Within RPBE on rescaled r2SCAN geometries, a self-supporting film (orientation (111), thickness 1.77 nm) of cubic RuSi (Pm3̄m, cubic) (21 atomic layers thick, Si-terminated top and bottom, current in the [12̄1] direction at 300 K) (remark: not checked against measurements) is found to have a ballistic conductance per unit width at E − E_F = -0.2 eV of 12.3 G₀/nm, a ballistic conductance per unit width at E − E_F = -0.1 eV of 11.4 G₀/nm, a ballistic conductance per unit width at E − E_F = +0.1 eV of 9.76 G₀/nm and a ballistic conductance per unit width at E − E_F = +0.2 eV of 8.02 G₀/nm. A self-supporting film (orientation (100), thickness 0.69 nm) of tetragonal NbAs (I4₁md, tetragonal) (4 monolayers, 300 K, transport along [010]) was studied in r²SCAN (remark: not checked against measurements; a slightly lower magnetic state may exist), where its ballistic conductance per unit width equals 3.76 G₀/nm, its G_ballistic/A equals 0.420 ×10¹⁵ S/m², its area-normalized ballistic conductance relative to bulk equals 8.33 and its bulk-normalized conductivity (CRTA, same τ as bulk) equals 3.49. Within RPBE on rescaled r2SCAN geometries, a self-supporting film (orientation (101̄0), thickness 0.84 nm) of hexagonal MoP (P6̄m2, hexagonal) (thickness: 6 atomic layers, non-equivalent faces, top termination: P, top-side adsorbate: H (ordered, 9.7 atoms/nm²), T = 300 K, J ∥ [0001]) (remark: not checked against measurements) is found to have a ballistic conductance per unit width at E − E_F = -0.2 eV of 6.57 G₀/nm, a ballistic conductance per unit width at E − E_F = -0.1 eV of 7.99 G₀/nm, a ballistic conductance per unit width at E − E_F = +0.1 eV of 7.11 G₀/nm and a ballistic conductance per unit width at E − E_F = +0.2 eV of 5.83 G₀/nm. Within r²SCAN, a self-supporting film (orientation (111), thickness 0.18 nm) of cubic Mo (Im3̄m, cubic) (2 monolayers, 300 K, transport along [12̄1]) (remark: not checked against measurements; magnetic here, unlike the bulk, perhaps spuriously; gapped, so only thermal carriers conduct and the value is very unsure) is found to have a ballistic conductance per unit width of 0.000 G₀/nm, a G_ballistic/A of 0.000 ×10¹⁵ S/m², an area-normalized ballistic conductance relative to bulk of 0.000 and a bulk-normalized conductivity (CRTA, same τ as bulk) of 0.000. A self-supporting film (orientation (100), thickness 0.69 nm) of cubic Co (Fm3̄m, cubic) (4 monolayers, 300 K, transport along [001]) was studied in r2SCAN on rescaled PBEsol geometries (remark: not checked against measurements; a lower magnetic state may have been missed), where its ballistic conductance per unit width at E − E_F = -0.2 eV equals 11.9 G₀/nm, its ballistic conductance per unit width at E − E_F = -0.1 eV equals 11.6 G₀/nm, its ballistic conductance per unit width at E − E_F = +0.1 eV equals 12.6 G₀/nm and its ballistic conductance per unit width at E − E_F = +0.2 eV equals 12.6 G₀/nm. A free-standing 1.71 nm thick (001) film of TaP (I41md) (12 atomic layers, unlike faces with the top one Ta-terminated, 300 K, current along the less conductive in-plane <100> axis) was studied in RPBE on rescaled r2SCAN geometries (remark: not checked against measurements; functionals differ widely on its moments), where its ballistic conductance per unit width equals 7.57 G₀/nm, its G_ballistic/A equals 0.341 ×10¹⁵ S/m², its area-normalized ballistic conductance relative to bulk equals 6.75, its bulk-normalized conductivity (CRTA, same τ as bulk) equals 4.48 and its ratio of majority-spin to total ballistic conductance equals 53 %. Within r²SCAN, a self-supporting film (orientation (100), thickness 2.93 nm) of cubic PtAl (P2₁3, cubic) (24 atomic planes, Al/Pt-terminated top and bottom, each cut 0.92 Å above the next Al/Pt plane, 300 K, J ∥ higher-σ in-plane <100> axis) (remark: not checked against measurements) is found to have a ballistic conductance per unit width of 6.76 G₀/nm, a G_ballistic/A of 0.179 ×10¹⁵ S/m², an area-normalized ballistic conductance relative to bulk of 0.885 and a bulk-normalized conductivity (CRTA, same τ as bulk) of 0.832. Within r²SCAN, a self-supporting film (orientation (100), thickness 1.85 nm) of cubic Ag (Fm3̄m, cubic) (9 monolayers, 300 K, transport along [011]) (remark: not checked against measurements) is found to have a ballistic conductance per unit width at E − E_F = -0.2 eV of 20.8 G₀/nm, a ballistic conductance per unit width at E − E_F = -0.1 eV of 20.6 G₀/nm, a ballistic conductance per unit width at E − E_F = +0.1 eV of 20.9 G₀/nm and a ballistic conductance per unit width at E − E_F = +0.2 eV of 21.5 G₀/nm. A self-supporting film (orientation (110), thickness 0.67 nm) of cubic Rh (Fm3̄m, cubic) (slab of 5 atomic layers, ordered N adlayer (9.8 atoms/nm²) on the top surface, 300 K, transport along [001]) was studied in r²SCAN (remark: not checked against measurements; magnetic here, unlike the bulk, perhaps spuriously; functionals differ widely on its moments), where its ballistic conductance per unit width equals 9.40 G₀/nm, its G_ballistic/A equals 1.08 ×10¹⁵ S/m², its area-normalized ballistic conductance relative to bulk equals 0.455, its bulk-normalized conductivity (CRTA, same τ as bulk) equals 0.199, its ratio of majority-spin to total ballistic conductance equals 58 % and its ballistic conductance ratio G/G_clean (same crystallographic direction) equals 0.696. Within r²SCAN, a self-supporting film (orientation (110), thickness 1.06 nm) of cubic IrAl (Pm3̄m, cubic) (slab of 5 atomic layers, ordered H adlayer (7.9 atoms/nm²) on the top surface, 300 K, transport along [001]) (remark: not checked against measurements) is found to have a ballistic conductance per unit width at E − E_F = -0.2 eV of 9.62 G₀/nm, a ballistic conductance per unit width at E − E_F = -0.1 eV of 9.06 G₀/nm, a ballistic conductance per unit width at E − E_F = +0.1 eV of 8.16 G₀/nm and a ballistic conductance per unit width at E − E_F = +0.2 eV of 7.93 G₀/nm. Within PBEsol on rescaled r2SCAN geometries, a free-standing 1.41 nm thick (110) film of CuAl2 (I4/mcm) (13 atomic layers, both faces Al-terminated and cut 1.35 Å above the next Al layer, 300 K, current along [001]) (remark: not checked against measurements) is found to have a ballistic conductance per unit width of 14.2 G₀/nm, a G_ballistic/A of 0.777 ×10¹⁵ S/m², an area-normalized ballistic conductance relative to bulk of 0.680 and a bulk-normalized conductivity (CRTA, same τ as bulk) of 0.510. Within r²SCAN, a self-supporting film (orientation (111), thickness 2.97 nm) of cubic CoSi₂ (Fm3̄m, cubic) ([101̄] transport at 300 K, 29-atomic-layer slab with two Si-terminated surfaces, each cleaved 1.53 Å above the underlying Si layer) (remark: not checked against measurements) is found to have a ballistic conductance per unit width of 28.0 G₀/nm, a G_ballistic/A of 0.732 ×10¹⁵ S/m², an area-normalized ballistic conductance relative to bulk of 0.917 and a bulk-normalized conductivity (CRTA, same τ as bulk) of 0.763. Within PBEsol on rescaled r2SCAN geometries, a self-supporting film (orientation (010), thickness 1.85 nm) of orthorhombic TiSi₂ (Fddd, orthorhombic) (cell axes a, b, c in order of increasing length, atomic layers: 27, termination: Si on both faces, unrelaxed outermost Si–Ti interlayer spacing: 0.72 Å, temperature: 300 K, transport direction: [101̄]) (remark: not checked against measurements) is found to have a ballistic conductance per unit width of 10.5 G₀/nm, a G_ballistic/A of 0.441 ×10¹⁵ S/m², an area-normalized ballistic conductance relative to bulk of 0.754 and a bulk-normalized conductivity (CRTA, same τ as bulk) of 0.506. A self-supporting film (orientation (101̄0), thickness 1.77 nm) of hexagonal WC (P6̄m2, hexagonal) (thickness: 14 atomic layers, surfaces: nonequivalent, top termination: C, temperature: 300 K, current direction: [12̄10]) was studied in r²SCAN (remark: not checked against measurements; magnetic here, unlike the bulk, perhaps spuriously; functionals differ widely on its moments; another spin state competes), where its ballistic conductance per unit width equals 12.1 G₀/nm, its G_ballistic/A equals 0.532 ×10¹⁵ S/m², its area-normalized ballistic conductance relative to bulk equals 2.01, its bulk-normalized conductivity (CRTA, same τ as bulk) equals 2.26 and its ratio of majority-spin to total ballistic conductance equals 48 %. Within r²SCAN, a free-standing 1.29 nm thick (100) film of NiAl (Pm-3m) (9 atomic layers, both faces Al-terminated, with 6.1 Cl atoms/nm² adsorbed in an ordered layer on the top face, 300 K, current along [010]) (remark: not checked against measurements) is found to have a ballistic conductance per unit width of 14.2 G₀/nm, a G_ballistic/A of 0.852 ×10¹⁵ S/m², an area-normalized ballistic conductance relative to bulk of 0.862, a bulk-normalized conductivity (CRTA, same τ as bulk) of 0.757 and a ballistic conductance ratio G/G_clean (same crystallographic direction) of 0.920. Within PBEsol, a self-supporting film (orientation (110), thickness 1.8 nm) of cubic CoAl (Pm3̄m, cubic) (9 monolayers, 300 K, transport along [001]) (remark: not checked against measurements) is found to have a ballistic conductance per unit width of 12.9 G₀/nm, a G_ballistic/A of 0.556 ×10¹⁵ S/m², an area-normalized ballistic conductance relative to bulk of 1.14 and a bulk-normalized conductivity (CRTA, same τ as bulk) of 0.868. Within PBEsol on rescaled r2SCAN geometries, a self-supporting film (orientation (100), thickness 0.77 nm) of cubic Ir (Fm3̄m, cubic) (4 monolayers, 300 K, transport along [001]) (remark: not checked against measurements) is found to have a ballistic conductance per unit width at E − E_F = -0.2 eV of 20.2 G₀/nm, a ballistic conductance per unit width at E − E_F = -0.1 eV of 22.4 G₀/nm, a ballistic conductance per unit width at E − E_F = +0.1 eV of 21.0 G₀/nm and a ballistic conductance per unit width at E − E_F = +0.2 eV of 18.6 G₀/nm. A self-supporting film (orientation (110), thickness 1.81 nm) of tetragonal MoSi₂ (I4/mmm, tetragonal) (slab of 8 atomic layers, ordered N adlayer (5.6 atoms/nm²) on the top surface, 300 K, transport along [11̄1̄]) was studied in RPBE on rescaled r2SCAN geometries (remark: not checked against measurements), where its ballistic conductance per unit width at E − E_F = -0.2 eV equals 4.03 G₀/nm, its ballistic conductance per unit width at E − E_F = -0.1 eV equals 4.18 G₀/nm, its ballistic conductance per unit width at E − E_F = +0.1 eV equals 5.38 G₀/nm and its ballistic conductance per unit width at E − E_F = +0.2 eV equals 5.45 G₀/nm. Within PBEsol on rescaled r2SCAN geometries, a self-supporting film (orientation (111), thickness 1.24 nm) of cubic NiSi₂ (Fm3̄m, cubic) (atomic layers: 12, termination: Si on Ni (both faces), unrelaxed first interlayer spacing: 0.78 Å, temperature: 300 K, current direction: [101̄]) (remark: not checked against measurements) is found to have a ballistic conductance per unit width of 8.39 G₀/nm, a G_ballistic/A of 0.522 ×10¹⁵ S/m², an area-normalized ballistic conductance relative to bulk of 0.894 and a bulk-normalized conductivity (CRTA, same τ as bulk) of 0.818. Within PBEsol on rescaled r2SCAN geometries, a self-supporting film (orientation (111), thickness 0.41 nm) of cubic Cu (Fm3̄m, cubic) (2 monolayers, 300 K, transport along [12̄1]) (remark: not checked against measurements) is found to have a ballistic conductance per unit width at E − E_F = -0.2 eV of 5.78 G₀/nm, a ballistic conductance per unit width at E − E_F = -0.1 eV of 6.37 G₀/nm, a ballistic conductance per unit width at E − E_F = +0.1 eV of 6.74 G₀/nm and a ballistic conductance per unit width at E − E_F = +0.2 eV of 6.97 G₀/nm. Within RPBE on rescaled r2SCAN geometries, a self-supporting film (orientation (111), thickness 1.81 nm) of cubic RuAl (Pm3̄m, cubic) (21 atomic layers thick, Al-terminated top and bottom, current in the [101̄] direction at 300 K) (remark: not checked against measurements) is found to have a ballistic conductance per unit width of 18.8 G₀/nm, a G_ballistic/A of 0.797 ×10¹⁵ S/m², an area-normalized ballistic conductance relative to bulk of 0.601 and a bulk-normalized conductivity (CRTA, same τ as bulk) of 0.347. A self-supporting film (orientation (110), thickness 0.67 nm) of cubic W (Im3̄m, cubic) (slab of 3 atomic layers, ordered O adlayer (7 atoms/nm²) on the top surface, 300 K, transport along [001]) was studied in PBEsol + non-self-consistent spin-orbit coupling on rescaled r2SCAN geometries (remark: not checked against measurements), where its ballistic conductance per unit width at E − E_F = -0.2 eV equals 7.75 G₀/nm, its ballistic conductance per unit width at E − E_F = -0.1 eV equals 7.31 G₀/nm, its ballistic conductance per unit width at E − E_F = +0.1 eV equals 7.53 G₀/nm and its ballistic conductance per unit width at E − E_F = +0.2 eV equals 7.45 G₀/nm. Within RPBE on rescaled r2SCAN geometries, a self-supporting film (orientation (100), thickness 0.66 nm) of cubic Ta (Im3̄m, cubic) (4 monolayers, 300 K, transport along [011]) (remark: not checked against measurements) is found to have a ballistic conductance per unit width at E − E_F = -0.2 eV of 8.54 G₀/nm, a ballistic conductance per unit width at E − E_F = -0.1 eV of 7.72 G₀/nm, a ballistic conductance per unit width at E − E_F = +0.1 eV of 7.82 G₀/nm and a ballistic conductance per unit width at E − E_F = +0.2 eV of 10.1 G₀/nm. Within PBEsol + non-self-consistent spin-orbit coupling on rescaled r2SCAN geometries, a self-supporting film (orientation (100), thickness 1.04 nm) of cubic RhAl (Pm3̄m, cubic) (7 atomic layers thick, Al-terminated top and bottom, current in the [010] direction at 300 K) (remark: not checked against measurements; the relaxation wasn't fully converged; functionals differ widely on its moments; run without spin, though it may be magnetic) is found to have a ballistic conductance per unit width of 11.0 G₀/nm, a G_ballistic/A of 0.817 ×10¹⁵ S/m², an area-normalized ballistic conductance relative to bulk of 1.71 and a bulk-normalized conductivity (CRTA, same τ as bulk) of 0.949.